DFT results

[r²SCAN] cubic AuCu (Pm3̄m, #221): formation energy = -0.05 eV per atom; vs measured: AuCu (phase not stated): formation enthalpy -4.46 kcal/mol (298.15 K)
[r²SCAN] BaSr5Se3Te3 (Cm): formation energy = -2.20 eV per atom
[HSE06] tetragonal Na₂MgH₄ (I4/mmm, #139): formation energy = -0.22 eV per atom
[HSE06] zinc-blende BeTe (remark: doubtful: it includes the strain energy of another functional's geometry): formation energy = -0.49 eV per atom
[PET-MAD-S 1.6 (machine-learned potential)] tetragonal MgAuZn₂ (I4/mmm, #139): formation energy = -0.28 eV per atom
[PBEsol] tetragonal Au₃ZnAl₂ (P4/mmm, #123): formation energy = -0.29 eV per atom
[optB88-vdW] tetragonal Sr₄PbTe₅ (I4/mmm, #139) (remark: doubtful: it includes the strain energy of another functional's geometry): formation energy = -1.57 eV per atom
[r²SCAN] CdZn3Te2Se2 (Pmm2): formation energy = -0.67 eV per atom
[TM] tetragonal MgPtCu₂ (P4/mmm, #123): formation energy = -0.33 eV per atom
[PBEsol] trigonal CsLuCdBr₆ (P312, #149): formation energy = -1.66 eV per atom
[PET-MAD-S 1.6 (machine-learned potential)] CdZn3Se3Te (R3m): formation energy = -0.75 eV per atom
[LDA] hexagonal TaNiP (P6̄m2, #187): formation energy = -0.83 eV per atom
[PBEsol] orthorhombic Nb₂Co₅Ni (Cmmm, #65): formation energy = -0.14 eV per atom
[HSE06] hexagonal TiTe (P6̄m2, #187) (remark: doubtful: it includes the strain energy of another functional's geometry): formation energy = -0.73 eV per atom
[PBEsol] rhombohedral Ir₄As₄Se₃S (R3, #146): formation energy = -0.56 eV per atom
[r²SCAN+rVV10] MnNi7 (Fm-3m): formation energy = -0.09 eV per atom